Simulation summary

orthorhombic Ba2VN3 (space group Cmcm) was studied in r2SCAN, where its conduction-band density-of-states effective mass equals 0.80 m_0, its 300 K effective density of conduction-band states N_C equals 1.8e+19 cm^-3, its ΔE to next CB equals 0.70 eV, its hole mass equals 4.6 m_0, its hole DOS mass m_dh equals 6.0 m_0 and its 300 K effective density of valence-band states N_V equals 3.7e+20 cm^-3.
monoclinic K6AtCl5 (space group C2/m) was studied in r²SCAN + spin-orbit coupling, where its energy separation of the spin-split valence bands equals 0.00 meV, its VB spin-splitting coefficient α equals 0.00 eV Å, its conduction-band spin splitting equals 0.00 meV and its spin-splitting parameter α of the conduction band equals 0.00 eV Å.
Within r²SCAN+U, NiP3O9 (space group P-1) is found to have a nearest-neighbour P–O distance of 1.46 angstrom and a nearest-neighbour Ni–O distance of 1.99 angstrom.
Within r2SCAN, Ba2Pd5Sn3 (space group Ibam) is found to have a ⟨V_Bader⟩(Ba) of 25.6 Å3, a ⟨V_Bader⟩(Pd) of 23.1 Å3 and a ⟨V_Bader⟩(Sn) of 22.7 Å3.
beta-Pb3V2O8 was studied in r2SCAN, where its O 2p orbital occupancy per atom equals 4.8 and its oxygen 2p band centre (filled states only, valence band top at zero) equals -2.24 eV.
Within r²SCAN+rVV10, 2H-MoTe2 (space group P63/mmc) is found to have an E(VB) − E(VB−1) of 0.04 eV.
orthorhombic CeY2S5 (space group Cmcm) was studied in r²SCAN+rVV10, where its a-axis electron effective mass equals 25 m_0.
orthorhombic Sc4GaGeN (space group Cmcm) was studied in r2SCAN, where its nearest-neighbour Sc–N distance equals 2.12 angstrom, its nearest-neighbour Sc–Ga distance equals 2.82 angstrom and its nearest-neighbour Sc–Ge distance equals 2.82 angstrom.
Within r2SCAN, ScTi2W (space group P4/mmm) is found to have an imaginary part of the dielectric constant due to interband transitions at 0.5 eV of 50, an imaginary part of the dielectric constant due to interband transitions at 0.75 eV of 43, an imaginary part of the dielectric constant due to interband transitions at 1 eV of 30, an imaginary part of the dielectric constant due to interband transitions at 1.25 eV of 24, an imaginary part of the dielectric constant due to interband transitions at 1.5 eV of 21 and an imaginary part of the dielectric constant due to interband transitions at 2 eV of 20.
Within r²SCAN+rVV10 shifted to the HSE06 gap, monoclinic RaEuBr4 (space group C2/c) is found to have a refractive index along the b axis at 589 nm of 1.81, a RI at 589 nm (almost normal to the bc plane) of 1.82 and a refractive index n for 589 nm light polarised at 3° to the c axis of 1.98.
tetragonal Y2RhIr3Ge4 (space group P-4m2) was studied in r2SCAN, where its plasma energy ħω_p equals 3.92 eV, its root-mean-square Fermi velocity equals 4.73 ×10⁵ m/s, its figure of merit ρ_0λ equals 16.3 ×10⁻¹⁶ Ω m², its lowest Drude plasma frequency equals 2.19 eV, its Drude plasma energy (maximum over directions) equals 4.55 eV and its figure of merit ρλ along the optimal transport axis equals 12.4 ×10⁻¹⁶ Ω m².
monoclinic Ti2Rh2Zn3 (space group C2/m) was studied in r2SCAN, where its ρλ along the worst axis equals 23.7 ×10⁻¹⁶ Ω m².